Relaxed structures from a DFT study of SiBr3N(CH3)2 adsorbed on Si/Ti-terminated C54-TiSi2(131) (axes a < b < c)

They can include metastable forms and reference structures, such as a clean host or a free molecule. Learned potentials proposed many of the starting structures, and made any amorphous part.

A slab (Br3C2H6NSi49Ti24), relaxed in rev-vdW-DF2 with the first 36 atoms held:
85
Lattice="11.2998 0 0 -0.3276 9.7828 0 0 0 27.5" pbc="T T F"
Ti 2.534 0.134 6.02
Si -0.004 1.211 6
Si 8.731 2.317 6.04
Ti 6.192 3.394 6.02
Si 3.653 4.472 6
Si 1.088 5.578 6.04
Ti 9.849 6.655 6.02
Si 7.311 7.733 6
Si 4.746 8.839 6.04
Si 6.667 0.95 6.575
Si 4.103 2.057 6.615
Ti 1.564 3.134 6.595
Si 10.325 4.211 6.575
Si 7.76 5.317 6.615
Ti 5.221 6.395 6.595
Si 2.682 7.472 6.575
Si 0.117 8.578 6.615
Ti 8.879 9.656 6.595
Si 4.083 0.167 8.302
Si 1.518 1.274 8.342
Ti 10.279 2.351 8.322
Si 7.74 3.428 8.302
Si 5.175 4.535 8.342
Ti 2.636 5.612 8.322
Si 0.098 6.689 8.302
Si 8.832 7.796 8.342
Ti 6.294 8.873 8.322
Si 8.189 1.013 8.918
Ti 5.651 2.09 8.898
Si 3.112 3.168 8.878
Si 0.547 4.274 8.918
Ti 9.308 5.351 8.898
Si 6.769 6.428 8.878
Si 4.204 7.535 8.918
Ti 1.666 8.612 8.898
Si 10.427 9.69 8.878
Si 0.527 2.394 10.636
Si 4.177 5.636 10.611
Si 5.598 0.263 10.709
Ti 3.05 1.331 10.657
Si 9.257 3.514 10.681
Ti 6.708 4.573 10.68
Si 1.611 6.779 10.678
Ti 10.366 7.855 10.66
Si 7.829 8.917 10.658
Ti 9.745 1.036 11.141
Si 7.218 2.121 11.202
Ti 2.087 4.305 11.217
Si 10.881 5.414 11.173
Ti 5.754 7.554 11.185
Si 3.241 8.674 11.2
Si 0.961 0.002 11.28
Si 4.6 3.252 11.323
Si 8.276 6.513 11.266
Ti 10.805 3.563 12.881
Si 8.355 4.576 12.913
Si 5.609 5.722 12.908
Ti 3.138 6.777 12.88
Si 0.682 7.811 12.855
Ti 7.127 0.288 13.024
Si 4.653 1.306 12.957
Si 2.012 2.469 13.003
Si 9.333 9.017 12.959
Si 11.196 1.093 13.436
Si 8.795 2.125 13.396
Ti 9.865 6.542 13.441
Si 7.32 7.514 13.414
Si 4.697 8.626 13.421
Ti 6.215 3.293 13.531
Si 3.597 4.306 13.538
Si 1.092 5.384 13.537
Ti 2.19 9.776 13.595
Si 5.485 2.267 15.725
N 6.713 3.596 15.829
Br 6.722 0.28 15.988
H 5.13 5.031 15.976
H 6.779 5.71 15.967
Br 1.978 9.532 15.962
H 8.491 2.456 16.104
H 8.716 4.226 16.078
C 6.157 4.878 16.333
C 8.051 3.411 16.415
H 6.149 4.879 17.436
H 7.991 3.434 17.518
Br 4.209 2.422 17.576

A slab (Br3C2H6NSi49Ti24), relaxed in rev-vdW-DF2 with the first 36 atoms held:
85
Lattice="11.2998 0 0 -0.3276 9.7828 0 0 0 27.5" pbc="T T F"
Ti 2.534 0.134 6.02
Si -0.004 1.211 6
Si 8.731 2.317 6.04
Ti 6.192 3.394 6.02
Si 3.653 4.472 6
Si 1.088 5.578 6.04
Ti 9.849 6.655 6.02
Si 7.311 7.733 6
Si 4.746 8.839 6.04
Si 6.667 0.95 6.575
Si 4.103 2.057 6.615
Ti 1.564 3.134 6.595
Si 10.325 4.211 6.575
Si 7.76 5.317 6.615
Ti 5.221 6.395 6.595
Si 2.682 7.472 6.575
Si 0.117 8.578 6.615
Ti 8.879 9.656 6.595
Si 4.083 0.167 8.302
Si 1.518 1.274 8.342
Ti 10.279 2.351 8.322
Si 7.74 3.428 8.302
Si 5.175 4.535 8.342
Ti 2.636 5.612 8.322
Si 0.098 6.689 8.302
Si 8.832 7.796 8.342
Ti 6.294 8.873 8.322
Si 8.189 1.013 8.918
Ti 5.651 2.09 8.898
Si 3.112 3.168 8.878
Si 0.547 4.274 8.918
Ti 9.308 5.351 8.898
Si 6.769 6.428 8.878
Si 4.204 7.535 8.918
Ti 1.666 8.612 8.898
Si 10.427 9.69 8.878
Si 0.515 2.388 10.622
Si 4.177 5.65 10.613
Si 7.831 8.915 10.645
Si 5.611 0.251 10.691
Ti 3.052 1.333 10.671
Si 9.249 3.514 10.681
Ti 6.707 4.586 10.665
Si 1.604 6.784 10.686
Ti 10.367 7.853 10.683
Ti 9.744 1.036 11.2
Si 7.213 2.139 11.217
Ti 2.079 4.311 11.169
Si 10.879 5.404 11.171
Ti 5.755 7.549 11.219
Si 3.236 8.672 11.181
Si 0.96 0.007 11.304
Si 4.624 3.262 11.262
Si 8.269 6.517 11.282
Si 4.676 1.325 12.867
Si 1.939 2.486 12.929
Ti 10.777 3.541 12.883
Si 8.317 4.541 12.909
Ti 3.132 6.775 12.87
Si 0.704 7.823 12.92
Ti 7.114 0.269 12.968
Si 5.624 5.71 12.955
Si 9.295 8.998 12.976
Si 3.56 4.288 13.4
Ti 9.87 6.522 13.435
Si 4.667 8.632 13.404
Ti 2.568 0.045 13.51
Si -0.032 1.055 13.528
Si 8.762 2.099 13.461
Si 1.106 5.349 13.527
Si 7.346 7.512 13.481
Ti 6.162 3.277 13.579
Br 6.784 0.056 15.998
N 5.901 3.253 15.956
H 7.607 4.509 15.969
H 5.31 5.292 15.956
Br 3.173 1.135 16.117
H 7.991 2.774 16.142
H 3.961 4.148 16.157
C 7.29 3.565 16.44
C 5.002 4.353 16.439
Si 5.355 1.672 16.595
H 7.303 3.686 17.536
H 5.082 4.46 17.534
Br 5.338 1.801 18.837

A slab (Br3C2H6NSi49Ti24), relaxed in rev-vdW-DF2 with the first 36 atoms held:
85
Lattice="11.2998 0 0 -0.3276 9.7828 0 0 0 27.5" pbc="T T F"
Ti 2.534 0.134 6.02
Si -0.004 1.211 6
Si 8.731 2.317 6.04
Ti 6.192 3.394 6.02
Si 3.653 4.472 6
Si 1.088 5.578 6.04
Ti 9.849 6.655 6.02
Si 7.311 7.733 6
Si 4.746 8.839 6.04
Si 6.667 0.95 6.575
Si 4.103 2.057 6.615
Ti 1.564 3.134 6.595
Si 10.325 4.211 6.575
Si 7.76 5.317 6.615
Ti 5.221 6.395 6.595
Si 2.682 7.472 6.575
Si 0.117 8.578 6.615
Ti 8.879 9.656 6.595
Si 4.083 0.167 8.302
Si 1.518 1.274 8.342
Ti 10.279 2.351 8.322
Si 7.74 3.428 8.302
Si 5.175 4.535 8.342
Ti 2.636 5.612 8.322
Si 0.098 6.689 8.302
Si 8.832 7.796 8.342
Ti 6.294 8.873 8.322
Si 8.189 1.013 8.918
Ti 5.651 2.09 8.898
Si 3.112 3.168 8.878
Si 0.547 4.274 8.918
Ti 9.308 5.351 8.898
Si 6.769 6.428 8.878
Si 4.204 7.535 8.918
Ti 1.666 8.612 8.898
Si 10.427 9.69 8.878
Si 0.509 2.394 10.64
Si 4.176 5.65 10.624
Si 7.833 8.912 10.614
Si 5.597 0.256 10.678
Ti 3.05 1.325 10.671
Si 9.256 3.514 10.696
Ti 6.708 4.593 10.68
Si 1.61 6.774 10.682
Ti 10.364 7.846 10.665
Ti 9.732 1.04 11.235
Si 7.222 2.148 11.176
Ti 2.097 4.293 11.188
Si 10.858 5.396 11.193
Ti 5.74 7.566 11.201
Si 3.236 8.666 11.174
Si 4.609 3.265 11.282
Si 8.276 6.526 11.284
Si 0.627 9.779 11.269
Ti 7.128 0.276 12.879
Si 4.682 1.287 12.898
Si 2.012 2.459 12.935
Si 8.323 4.58 12.91
Ti 3.156 6.814 12.881
Si 0.668 7.852 12.94
Si 9.283 8.966 12.94
Ti 10.792 3.538 12.984
Si 5.63 5.732 12.972
Si 1.085 5.454 13.346
Ti 2.56 0.005 13.442
Ti 6.198 3.275 13.437
Si 7.239 7.58 13.443
Si 0.019 0.987 13.464
Si 8.661 2.146 13.473
Si 3.618 4.327 13.497
Si 4.757 8.64 13.529
Ti 9.856 6.538 13.59
H 7.608 6.373 15.827
Br 10.975 3.391 15.863
N 9.723 6.449 15.968
H 8.859 8.384 16.012
H 8.377 4.782 16.056
H 10.641 8.384 16.095
C 8.408 5.838 16.358
C 9.734 7.874 16.442
Br 1.679 6.574 16.642
Si 11.041 5.497 16.723
H 8.251 5.919 17.445
H 9.671 7.921 17.543
Br 10.597 5.248 18.911

A slab (Br3C2H6NSi49Ti24), relaxed in rev-vdW-DF2 with the first 36 atoms held:
85
Lattice="11.2998 0 0 -0.3276 9.7828 0 0 0 27.5" pbc="T T F"
Ti 2.534 0.134 6.02
Si -0.004 1.211 6
Si 8.731 2.317 6.04
Ti 6.192 3.394 6.02
Si 3.653 4.472 6
Si 1.088 5.578 6.04
Ti 9.849 6.655 6.02
Si 7.311 7.733 6
Si 4.746 8.839 6.04
Si 6.667 0.95 6.575
Si 4.103 2.057 6.615
Ti 1.564 3.134 6.595
Si 10.325 4.211 6.575
Si 7.76 5.317 6.615
Ti 5.221 6.395 6.595
Si 2.682 7.472 6.575
Si 0.117 8.578 6.615
Ti 8.879 9.656 6.595
Si 4.083 0.167 8.302
Si 1.518 1.274 8.342
Ti 10.279 2.351 8.322
Si 7.74 3.428 8.302
Si 5.175 4.535 8.342
Ti 2.636 5.612 8.322
Si 0.098 6.689 8.302
Si 8.832 7.796 8.342
Ti 6.294 8.873 8.322
Si 8.189 1.013 8.918
Ti 5.651 2.09 8.898
Si 3.112 3.168 8.878
Si 0.547 4.274 8.918
Ti 9.308 5.351 8.898
Si 6.769 6.428 8.878
Si 4.204 7.535 8.918
Ti 1.666 8.612 8.898
Si 10.427 9.69 8.878
Si 0.522 2.385 10.622
Si 4.17 5.649 10.624
Si 7.83 8.914 10.629
Si 5.6 0.265 10.686
Ti 3.048 1.33 10.69
Si 9.263 3.513 10.676
Ti 6.706 4.592 10.674
Si 1.613 6.784 10.686
Ti 10.359 7.856 10.686
Ti 9.738 1.032 11.208
Si 7.227 2.151 11.188
Ti 2.094 4.299 11.207
Si 10.886 5.412 11.187
Ti 5.739 7.57 11.173
Si 3.243 8.668 11.177
Si 4.615 3.265 11.307
Si 8.271 6.52 11.277
Si 0.627 9.779 11.29
Ti 7.135 0.284 12.892
Si 4.695 1.293 12.922
Ti 10.795 3.534 12.878
Si 8.347 4.547 12.876
Si 5.62 5.746 12.938
Ti 3.142 6.806 12.889
Si 0.686 7.799 12.934
Si 1.975 2.468 12.979
Si 9.292 8.979 12.987
Si 7.222 7.576 13.441
Ti 2.236 9.78 13.446
Si -0.029 1.051 13.502
Si 8.753 2.107 13.484
Ti 6.231 3.289 13.502
Si 3.621 4.317 13.514
Si 1.108 5.358 13.499
Ti 9.851 6.504 13.494
Si 4.778 8.617 13.521
Br 6.4 4.119 16.127
H 0.142 2.662 16.194
Br 9.394 6.49 16.208
H 9.546 1.188 16.406
H 0.002 4.391 16.57
N 9.525 3.251 16.812
C 10.982 3.39 16.884
H 7.985 1.798 17
Si 8.471 4.553 17.021
C 9.073 1.888 17.115
H 0.049 3.195 17.908
H 9.35 1.602 18.146
Br 7.991 5.069 19.149

A slab (Br3C2H6NSi49Ti24), relaxed in rev-vdW-DF2 with the first 36 atoms held:
85
Lattice="11.2998 0 0 -0.3276 9.7828 0 0 0 27.5" pbc="T T F"
Ti 2.534 0.134 6.02
Si -0.004 1.211 6
Si 8.731 2.317 6.04
Ti 6.192 3.394 6.02
Si 3.653 4.472 6
Si 1.088 5.578 6.04
Ti 9.849 6.655 6.02
Si 7.311 7.733 6
Si 4.746 8.839 6.04
Si 6.667 0.95 6.575
Si 4.103 2.057 6.615
Ti 1.564 3.134 6.595
Si 10.325 4.211 6.575
Si 7.76 5.317 6.615
Ti 5.221 6.395 6.595
Si 2.682 7.472 6.575
Si 0.117 8.578 6.615
Ti 8.879 9.656 6.595
Si 4.083 0.167 8.302
Si 1.518 1.274 8.342
Ti 10.279 2.351 8.322
Si 7.74 3.428 8.302
Si 5.175 4.535 8.342
Ti 2.636 5.612 8.322
Si 0.098 6.689 8.302
Si 8.832 7.796 8.342
Ti 6.294 8.873 8.322
Si 8.189 1.013 8.918
Ti 5.651 2.09 8.898
Si 3.112 3.168 8.878
Si 0.547 4.274 8.918
Ti 9.308 5.351 8.898
Si 6.769 6.428 8.878
Si 4.204 7.535 8.918
Ti 1.666 8.612 8.898
Si 10.427 9.69 8.878
Si 0.515 2.392 10.629
Si 4.179 5.646 10.622
Si 7.828 8.91 10.624
Si 5.598 0.262 10.686
Ti 3.044 1.334 10.686
Si 9.258 3.526 10.686
Ti 6.705 4.591 10.689
Si 1.62 6.774 10.676
Ti 10.363 7.853 10.673
Ti 9.724 1.048 11.173
Si 7.228 2.146 11.178
Ti 2.095 4.292 11.208
Si 10.885 5.412 11.188
Ti 5.751 7.56 11.207
Si 3.243 8.672 11.188
Si 4.612 3.257 11.29
Si 8.273 6.526 11.307
Si 0.628 9.781 11.277
Ti 7.127 0.284 12.889
Si 4.671 1.277 12.934
Ti 10.793 3.545 12.891
Si 8.352 4.553 12.922
Ti 3.152 6.795 12.877
Si 0.704 7.808 12.876
Si 9.277 9.006 12.938
Si 1.977 2.456 12.987
Si 5.633 5.728 12.979
Si 11.207 1.054 13.442
Ti 6.221 3.258 13.446
Si 8.763 2.095 13.521
Si 3.628 4.311 13.501
Si 1.111 5.368 13.482
Ti 9.889 6.549 13.502
Si 7.278 7.578 13.514
Si 4.765 8.618 13.499
Ti 2.209 9.764 13.495
Br 10.057 7.375 16.127
H 3.798 5.908 16.187
Br 1.754 9.741 16.21
H 1.901 4.437 16.398
H 3.66 7.637 16.567
N 1.882 6.499 16.806
C 3.339 6.635 16.878
H 0.339 5.048 16.989
Si 0.83 7.803 17.019
C 1.427 5.136 17.107
H 3.705 6.437 17.902
H 1.701 4.849 18.138
Br 0.354 8.315 19.149
